Calculated properties

ωB97M-V//ωB97X-D3(BJ) gives the reaction RuF₂(OH)(g) + e⁻ → RuF(OH)⁻(g) + F(g) (remark: not checked against measurements) an E_th (thermochemical, 0 K) of 1.74 eV.
B2GP-PLYP-D3(BJ)//ωB97X-D3(BJ) predicts that the gas-phase ion-pair formation e⁻ + MoO(NMe2)2 → MoO(NMe2)⁺ + NMe2⁻ + e⁻ (remark: not checked against measurements) has an E_th (thermochemical, 0 K) of 10.10 eV.
r2SCAN-D4//ωB97X-D3(BJ) predicts that the gas-phase dissociative ionization e⁻ + GaMe2Ph → GaMePh⁺ + CH3 + 2 e⁻ (remark: not checked against measurements) has an E_th (thermochemical, 0 K) of 8.91 eV.
ωB97M-V//ωB97X-D3(BJ) gives the gas-phase ion-pair formation e⁻ + ZnH(hmds) → Zn(hmds)⁺ + H⁻ + e⁻ (hmds: bis(trimethylsilyl)amido) (remark: not checked against measurements) an E_th (thermochemical, 0 K) of 10.06 eV.
ωB97M-V//ωB97X-D3(BJ) predicts that the gas-phase EI fragmentation pathway TiI₂ + e⁻ → TiI + I⁺ + 2e⁻ (remark: not checked against measurements; includes a large, rough spin-orbit shift) has an E_th (thermochemical, 0 K) of 13.84 eV.
CCSD(T)//ωB97X-D3(BJ) gives the gas-phase dissociative ionization e⁻ + AlH3(NCMe) → AlH3⁺ + MeCN + 2 e⁻ (NCMe: acetonitrile) (remark: not checked against measurements) an E_th (thermochemical, 0 K) of 11.32 eV.
PBE0-D3(BJ)//ωB97X-D3(BJ) predicts that the gas-phase ion-pair formation e⁻ + MgCl(NHtBu) → Mg(NHtBu)⁺ (rearranged) + Cl⁻ + e⁻ (remark: not checked against measurements) has an E_th (thermochemical, 0 K) of 7.91 eV.
r2SCAN-D4//ωB97X-D3(BJ) predicts that the gas-phase dissociative electron attachment e⁻ + ZrCp(NMe2) → Zr(NMe2)⁻ + Cp (remark: not checked against measurements) has an E_th (thermochemical, 0 K) of 3.90 eV.
CCSD(T)//ωB97X-D3(BJ) predicts that Cl⁻ production by DEA to gas-phase Si(GeH₃)Cl₃ with Si(GeH₃)Cl₂ as the neutral fragment (remark: not checked against measurements) has an E_th (thermochemical, 0 K) of 1.08 eV.
PBE0-D3(BJ)//ωB97X-D3(BJ) gives the reaction PH₂F(g) + e⁻ → PH₂⁺(g) + F(g) + 2e⁻ (remark: not checked against measurements) an E_th (thermochemical, 0 K) of 14.58 eV.
r2SCAN-D4//ωB97X-D3(BJ) predicts that the gas-phase dissociative electron attachment e⁻ + CdBr2 → CdBr⁻ + Br (remark: not checked against measurements) has an E_th (thermochemical, 0 K) of 1.12 eV.
CCSD(T)//ωB97X-D3(BJ) gives the gas-phase dissociative ionization e⁻ + MeSO3H → CH2SO2OH + H⁺ + 2 e⁻ (parent molecule: methanesulfonic acid) (remark: not checked against measurements) an E_th (thermochemical, 0 K) of 18.05 eV.